Relaxed structures from a DFT study of the aqueous cleavage of the Hf-O bond of Hf(OH)3-OTi(OH)3 (a cluster model of doped or mixed HfO2) by HCl; 3 further explicit waters, its parts already together

They can include metastable forms and fragments. Learned potentials proposed many of the starting structures.

An intermediate (1 Cl, 13 H, 1 Hf, 10 O and 1 Ti atoms, singlet), relaxed in B3LYP-D4 in a continuum of water:
26
pbc="F F F"
O -3.402 -1.147 -0.225
Ti -1.684 -0.517 -0.586
O -0.601 -1.16 -2.007
O -1.094 -2.564 0.289
O -0.664 0.129 0.713
Hf 1.262 0.017 1.386
O 1.473 2.109 0.58
O 1.074 -1.96 1.774
O 1.733 -0.504 -0.827
Cl 3.791 0.025 1.494
O 0.981 0.698 3.24
O -0.242 2.951 -1.201
O -2.193 1.085 -1.398
H -3.502 -1.965 0.287
H -0.658 -0.689 -2.853
H -0.913 -3.245 -0.377
H 2.335 2.49 0.35
H 1.755 -2.636 1.891
H 0.804 2.446 -0.102
H -0.65 3.792 -0.945
H -0.261 -2.476 0.83
H 1.008 1.613 3.55
H 2.472 -1.097 -1.029
H 0.949 -0.815 -1.362
H -2.779 1.109 -2.171
H -0.994 2.311 -1.299

An intermediate (1 Cl, 13 H, 1 Hf, 10 O and 1 Ti atoms, singlet), relaxed in B3LYP-D4 in a continuum of water:
26
pbc="F F F"
O 0.418 2.147 -0.719
Ti -1.284 0.941 -1.394
O -0.589 0.814 -3.099
O -2.765 -0.137 -1.639
O -0.063 -0.584 -0.761
Hf 1.426 -1.071 0.767
O 2.36 0.627 0.132
O 0.062 -0.246 2.057
O 2.725 -1.603 2.133
Cl 2.399 -2.646 -1.006
O -2.124 2.588 -1.539
O 0.114 -2.969 1.107
O -1.777 0.969 0.73
H 0.206 2.796 -0.031
H 1.22 1.636 -0.385
H -3.36 -0.303 -0.891
H 3.104 1.019 0.61
H 0.183 -0.196 3.014
H 3.376 -1.944 2.751
H 0.04 0.116 -3.338
H -1.69 3.438 -1.375
H -0.2 -1.321 -1.377
H -0.794 -2.804 1.41
H 0.052 -3.651 0.418
H -1.947 1.853 1.088
H -1.093 0.531 1.338

An intermediate (1 Cl, 13 H, 1 Hf, 10 O and 1 Ti atoms, singlet), relaxed in B3LYP-D4 in a continuum of water:
26
pbc="F F F"
O 0.987 -1.862 -0.958
Ti 0.089 -2.262 0.55
O -1.721 -1.743 0.624
O 1.057 -2.145 2.129
O 0.239 0.139 0.831
Hf -0.453 1.804 -0.771
O -2.235 0.395 -0.773
O 0.463 0.479 -2.022
O -1.317 3.003 -2.017
Cl -1.553 2.734 1.351
O 1.278 2.789 -0.351
O -0.079 -4.068 0.391
O 2.716 0.93 0.964
H 0.833 -0.983 -1.427
H -2.399 -2.436 0.616
H -3.107 0.753 -0.545
H -2.116 -0.454 -0.237
H 0.261 0.444 -2.968
H 1.264 -2.957 2.617
H -0.444 -4.641 1.085
H 1.317 3.677 0.031
H 2.389 1.709 0.441
H -0.178 0.335 1.688
H -1.817 3.599 -2.58
H 3.299 0.439 0.365
H 1.229 0.321 0.966

The products' complex (1 Cl, 13 H, 1 Hf, 10 O and 1 Ti atoms, singlet), relaxed in B3LYP-D4 in a continuum of water:
26
pbc="F F F"
O -3.478 0.612 -1.543
Ti -2.332 -0.548 -0.736
O -2.047 0.468 0.823
O -3.492 -1.968 -0.647
O -0.951 -0.445 -2.018
Hf 2.308 0.613 0.609
O 0.936 1.163 -1.09
O 3.183 0.309 2.375
O 1.608 -1.286 0.186
Cl 2.43 3.17 0.71
O 0.368 0.77 1.784
O -0.888 -1.884 0.175
O 3.958 0.42 -0.492
H -3.343 1.536 -1.803
H -2.568 1.281 0.922
H -3.199 -2.868 -0.432
H 0.623 2.069 -1.23
H 2.855 0.349 3.282
H 0.105 -1.641 0.179
H -1.103 -2.174 1.075
H 0.238 0.537 -1.452
H -0.558 0.653 1.405
H 2.097 -1.837 -0.441
H -1.192 -0.063 -2.877
H 0.354 0.412 2.684
H 4.088 0.35 -1.447
